First-principles data

HSE gives a pair made of a substitutional yttrium impurity at the zirconium site and a substitutional niobium impurity at the zirconium site in monoclinic zirconium(IV) oxide (charge -1, spin 1/2, about C1 symmetry, nucleus: O with 1 Nb at 2.01 Å, 1 Zr at 2.02 Å and 1 Y at 2.19 Å, 2.01 Å from the atom with the most spin) a ¹⁷O isotropic hyperfine coupling constant of 2.49 MHz, a uniaxial hyperfine constant b of the oxygen-17 nucleus (A∥ = a + 2b) of -2.03 MHz, an electric quadrupole interaction constant eQV_zz/h of O-17 of 1.61 MHz, an EFG asymmetry parameter η of 0.86, a N↑ − N↓ in the atom's Voronoi cell of 0.011 electrons and a local p-channel spin population (PAW-sphere projection) of -0.004 electrons. HSE gives C on O's site next to Sc on Hf's site in HfO2 [Pca21] (charge 0, spin 1/2, on the O site with 3 Hf at a mean 2.10 Å, about C1 symmetry, nucleus: O with 2 Hf at 2.00 to 2.05 Å and 1 Sc at 2.31 Å, 2.86 Å from the atom with the most spin) (remark: this charge is never the stable one; the electron may be partly the host's own) a ¹⁷O isotropic hyperfine coupling constant of -8.53 MHz, a uniaxial hyperfine constant b of the oxygen-17 nucleus (A∥ = a + 2b) of -3.82 MHz, an electric quadrupole interaction constant eQV_zz/h of O-17 of 1.08 MHz, an EFG asymmetry parameter η of 0.50, a N↑ − N↓ in the atom's Voronoi cell of 0.028 electrons and a net s-electron spin within the atom's projector augmented-wave sphere of 0.001 electrons. PBEsol on HSE06 geometries predicts that a pair made of a missing lanthanum atom and a substitutional nitrogen impurity at the oxygen site in hexagonal lanthanum sesquioxide [P-3m1] (charge -3, spin 1/2, on the O site with 6 La at a mean 2.73 Å, about C1 symmetry, nucleus: O with 4 La at 2.36 to 2.44 Å, 4.72 Å from the atom with the most spin) has a ¹⁷O isotropic hyperfine coupling constant of -8.98 MHz, a uniaxial hyperfine constant b of the oxygen-17 nucleus (A∥ = a + 2b) of -5.23 MHz, an electric quadrupole interaction constant eQV_zz/h of O-17 of -0.26 MHz and a N↑ − N↓ in the atom's Voronoi cell of 0.034 electrons. HSE predicts that a pair made of a substitutional silicon impurity at the aluminum site and a substitutional hafnium impurity at the aluminum site in θ-aluminum(III) oxide (charge -1, spin 1/2, on the Al site with 4 O at a mean 1.77 Å and the Al site with 6 O at a mean 1.93 Å, about Cs symmetry, nucleus: O with 3 Al at 1.78 to 1.82 Å, 3.31 Å from the atom with the most spin) has a ¹⁷O isotropic hyperfine coupling constant of -106 MHz, a uniaxial hyperfine constant b of the oxygen-17 nucleus (A∥ = a + 2b) of -10.6 MHz, an electric quadrupole interaction constant eQV_zz/h of O-17 of 3.45 MHz, an EFG asymmetry parameter η of 0.20, a N↑ − N↓ in the atom's Voronoi cell of 0.083 electrons and a net s-electron spin within the atom's projector augmented-wave sphere of 0.011 electrons.